- magnesium monoxide, C atom occupying an O lattice site, charge -2: PBEsol (partly with r2SCAN force constants) + T-matrix (remark: not checked against measurements; the defect's scattering is probably a little low; a charged defect's resonance can depend on the cell's size) ν<sub>res</sub>, lowest resonant scattering frequency of phonons, sharp or broad, from phase shifts 7.0 THz